First-principles data

With HSE06, we obtain for substitutional copper in diamond cubic Si [Fd-3m, #227] (in its lowest form at each charge) (remark: the spin is unsure) a change in formation energy at a hydrostatic volume change of -1.5% (charge +1, Fermi level at the valence band top) of -28 meV, a change in formation energy at a hydrostatic volume change of +1.5% (charge +1, Fermi level at the valence band top) of 22 meV, a change in formation energy at -2% biaxial strain in the (001) plane in the most favourable orientation (charge +1, Fermi level at the valence band top) of -372 meV, a change in formation energy at -1% strain under uniaxial stress along [110] in the most favourable orientation (charge +1, Fermi level at the valence band top) of -26 meV and a change in formation energy at +1% strain under uniaxial stress along [110] in the most favourable orientation (charge +1, Fermi level at the valence band top) of -8 meV.
With PBE0-D3(BJ) on r²SCAN+rVV10 geometries, we obtain for the reaction Si-C + H2O → Si-OH + H-C of one molecule with one Si-C bond in non-crystalline SiC hydrogenated to 42 at.% H (cell formula Si40C44H60) (at one 1.9 Å bond picked as typical, with the attacked Si bonded to 4 C, and the leaving C to 2 H and 2 Si at angles of 106°, 108° and 109° to the bond) (remark: the glass is a bond-switching model) a calculated gap of the cell at Γ (before the molecule comes) of 4.47 eV, a calculated gap of the cell at Γ (with the molecule beside it, before it reacts) of 4.45 eV, a calculated gap of the cell at Γ (at the transition state) of 4.46 eV and a calculated gap of the cell at Γ (in the product) of 4.46 eV.
Calculations on tetragonal SnP (r2SCAN structure) with HSE06 + Boltzmann transport with a constant mean free path (remark: the same calculation in r2SCAN missed its lab check; so anisotropic that a polycrystal's value can lie far from the mean) yield an ordinary weak-field Hall coefficient at 295 K (negative if electron-like) (field along a) of -2.97 ×10⁻¹⁰ m³/C, an ordinary weak-field Hall coefficient at 295 K (negative if electron-like) (field along c) of -2.79 ×10⁻¹⁰ m³/C and an ordinary weak-field Hall coefficient at 295 K (negative if electron-like) (averaged over directions) of -2.91 ×10⁻¹⁰ m³/C.
With r²SCAN+rVV10, we obtain for one CO molecule in densified glassy SiO2 (at one cell's bottleneck, in a ring of 9 Si and 9 O atoms, centred 2.12 Å from the nearest atom of the undisturbed glass, closest contact C to O 2.38 Å, at the transition state) (remark: the glass is a bond-switching model) a Bader charge of the molecule of -0.06 e, a bond length in the molecule of 1.138 Å, a largest displacement of an atom of the glass of 0.39 Å and a strain energy of the glass of 0.68 eV.
With rev-vdW-DF2, we obtain for the reaction acac* → CH3C(CH)O* + CH3CO* on Al-terminated RuAl(100) (acac: acetylacetonate) (remark: this method missed its lab check) an activation barrier from the adsorbed reactant of 0.46 eV.
Calculations on solute Hf atoms in Ir [Fm-3m, #225] with PBEsol on r²SCAN geometries (remark: the same calculation in r2SCAN missed its lab check on differences between solutes) yield an equilibrium activation energy of diffusion by vacancies, from its most stable site of 4.53 eV.
Calculations on the reaction [C2F3O2]* + MoO2Cl2 → Cl* + [C2F3O2]MoO2Cl at a full inhibitor layer of CF3COOH (bound by CF3COOH + NH2* → C2O2F3* + NH3; 3.4 per nm²) on a-Si3N4 surface bearing 4.3 NH2 groups and 4.3 NH groups per nm² (1.16 nm² cell) with r²SCAN+rVV10 (remark: not checked against measurements; its edge-sharing tetrahedra may be unusually reactive; one patch of a glass that a learned potential made; the slab has a lower form) yield a transition-state energy (relative to the separated reactants) of 1.30 eV, an activation barrier (from the adsorbed state) of 2.13 eV, a reaction energy (from the separated reactants to the adsorbed products) of 0.23 eV and a reaction energy (from the separated reactants to the separated products) of 0.77 eV.
Calculations on Ir2P [Fm-3m, #225] (r2SCAN structure) with LAK + Boltzmann transport with a constant mean free path (remark: the same calculation in r2SCAN missed its lab check; the lattice has imaginary phonons at 295 K in one or more functionals) yield an ordinary weak-field Hall coefficient at 295 K (negative if electron-like) of 2.23 ×10⁻¹⁰ m³/C.